Calculated properties

| Crystal | System | Functional | Remark | Result |
|---|---|---|---|---|
| a-In–Ga–Zn–O with cation ratio In:Ga:Zn = 1:4:1 | O atom (neighbours Ga at 1.86 Å (which has 4 O), Ga at 1.91 Å (5 O), In at 2.17 Å (5 O)), defect-free, quenched sample 3, 1 eV broadening, energy scale calibrated to ZnO's measured peak | r²SCAN with half a core hole | such values missed their lab check; a learned potential made the glass | leading-edge position of the O K-edge XAS at σ_abs = 0.25 Mb 531.99 eV; O K-edge absorption centroid position in the 528–548 eV window 539.18 eV; energy position of peak 1 of 3 in the O K-edge X-ray absorption near-edge structure 535.2 eV; energy of the 2nd of 3 peaks in the O K-edge XANES 540.8 eV; O K-edge photoabsorption peak location (no. 3 of 3) 545.7 eV |
| thermal ALD of CuAl on Al/Cu-terminated η2-CuAl(001) (axes b < c < a) from Cu(dmap)2, then Al(C2H5)3 | doses: 10 Pa for 2 s then 100 Pa for 10 s, with 5 s purges, dmap: 1-dimethylamino-2-propoxide | a mean-field microkinetic model on optB88-vdW//rev-vdW-DF2 (worse than guessing on published processes) | this model missed its lab check; growth from the precursor alone may be false; the precursor already loosens a ligand as it lands; the model has no sink for the precursor's carbon, so any that stays limits growth; saturation is unsure, as dense layers rebuild the surface; growth, off the film's composition, with solid C favoured; the amount may depend on the film's assumed reach; the co-reactant alone keeps depositing its own metal | net GPC (Al, 200 °C) 1.1 atoms/nm²; net GPC (Cu, 200 °C) 4.2 atoms/nm² |
| bare InAs(110) | etch step HCl(g) → Cl (on 1 In) + H (on 1 As) (HCl splitting its H-Cl bond, starting over In and As), 1.57 nm² cell | r²SCAN+rVV10 | charges from the smooth valence density | atoms-in-molecules charge on the reacting indium atom in the transition structure 0.73 e; atoms-in-molecules charge on the reacting arsenic atom in the transition structure -0.71 e; atoms-in-molecules charge on the reacting chlorine atom in the transition structure -0.49 e; atoms-in-molecules charge on the reacting hydrogen atom in the transition structure 0.28 e |
| bixbyite Y2O3 | hafnium incorporated on the yttrium sublattice neighboring nitrogen incorporated on the oxygen sublattice, charge -1, spin 1/2, on the Y site with 6 O at a mean 2.28 Å, about C1 symmetry, nucleus: N with 1 Hf at 2.03 Å and 3 Y at 2.31 to 2.34 Å, part of the defect, 5.4 Å from the atom with the most spin | HSE06 | - | isotropic ¹⁴N hfcc 0.16 MHz; ¹⁴N dipolar HFCC A_dip (A∥ = A_iso + 2A_dip) 0.03 MHz; integrated spin magnetization in the atom's Voronoi volume 0.000 electrons |